Simulation summary

Within HSE06+D3, Li2Y2I5Br3 (Cm) is found to have an energy of mixing from LiYI4 and LiYBr4 in the P2/m structure of 4.641 meV/atom.